Computed values

## rock-salt TaC
r²SCAN results
reflectance (λ = 450 nm): 31 %
reflectance (λ = 550 nm): 61 %
reflectance (λ = 633 nm): 68 %
reflectance (λ = 650 nm): 70 %